DFT results

When Ti5MoAl10 in P4mm is calculated with r²SCAN, the crystallographic density D_x is 4.020 g/cm^3, the mean nearest-neighbour distance is 2.743 angstrom, the a-axis length is 3.878 angstrom, the lattice parameter c is 16.62 angstrom and the mean Mo-site bond distance (CN = 12) is 2.795 angstrom.
When InSb2AlN4 in P-4m2 is calculated with r²SCAN, the crystallographic density D_x is 5.904 g/cm^3, the mean nearest-neighbour distance is 2.107 angstrom, the a-axis length is 3.482 angstrom, the lattice parameter c is 10.24 angstrom and the mean Sb-site bond distance (CN = 4) is 2.278 angstrom.
When ordered SnS0.25Te0.75 in Pm is calculated with GGA-PBEsol, the crystallographic density D_x is 6.258 g/cm^3, the mean nearest-neighbour distance is 2.938 angstrom, the a-axis length is 7.548 angstrom, the lattice parameter b is 4.352 angstrom, the lattice parameter c is 7.627 angstrom and the β (conventional cell) is 109.6 °.
When CuIn in P-3m1 is calculated with r²SCAN, the crystallographic density D_x is 7.881 g/cm^3, the mean nearest-neighbour distance is 2.559 angstrom, the a-axis length is 3.305 angstrom, the lattice parameter c is 7.945 angstrom and the mean Cu-site bond distance (CN = 6) is 2.559 angstrom.
We ran rev-vdW-DF2 on MoReTe4 in Cm and found that its crystallographic density D_x is 8.514 g/cm^3, its mean nearest-neighbour distance is 2.703 angstrom, its a-axis length is 14.76 angstrom, its lattice parameter b is 3.411 angstrom, its lattice parameter c is 6.237 angstrom and its β (conventional cell) is 100.1 °.
In experiments on BeSiN2 (wurtzite, P63mc), the density is 3.24 g/cm³ (X-ray density). We ran PBE+D3(BJ) on BeSiN2 in P-6m2 and found that its crystallographic density D_x is 2.885 g/cm^3, its mean nearest-neighbour distance is 1.681 angstrom, its a-axis length is 2.912 angstrom, its lattice parameter c is 5.105 angstrom and its mean Si-site bond distance (CN = 3) is 1.681 angstrom.
Experiment gives PtTe (P63/mmc) a = 4.111, c = 5.446 Å (NiAs type). When PtTe in P6_3/mmc is calculated with GGA-PBEsol, the crystallographic density D_x is 12.52 g/cm^3, the mean nearest-neighbour distance is 2.787 angstrom, the a-axis length is 4.224 angstrom, the lattice parameter c is 5.540 angstrom and the mean Pt-site bond distance (CN = 8) is 2.796 angstrom.
When RuAsBr in P-6m2 is calculated with rev-vdW-DF2, the crystallographic density D_x is 6.903 g/cm^3, the mean nearest-neighbour distance is 2.597 angstrom, the a-axis length is 3.339 angstrom, the lattice parameter c is 12.75 angstrom and the mean Ru-site bond distance (CN = 6) is 2.597 angstrom.